C$_{22}$H$_{24}$N$_{4}$O$_{4}$Zn (space group P$\bar{1}$) / r²SCAN+rVV10 / m$_{e}$*: 5.30 m_e
Rb$_{2}$GaPu$_{3}$O$_{12}$ (space group C2/m) / r²SCAN / m$_{e}$*: 5.40 m_e
Sr$_{2}$CaTi$_{3}$O$_{9}$ (space group Fmm2) / r²SCAN / m$_{e}$*: 0.83 m_e
TeS2 (space group P-3m1) / r²SCAN+rVV10 / m$_{e}$*: 0.19 m_e